First-principles data

We ran r2SCAN with HSE06's shift on non-crystalline Zn–Sn–In–O (25.5 at.% Zn, 13.2 at.% Sn, 3.8 at.% In and 57.5 at.% O) (remark: a learned potential made the glass) and found that its refractive index at 633 nm is 2.089.